DFT results

Interstitial O in FeMnSr3O6 in Cmcm was studied in r2SCAN+U, where its binding energy of one added O atom equals 2.12 eV, its volume that one added O atom takes up equals 0.6 Å³ and its change of the cell's net moment with one O atom added equals 0.00 μB.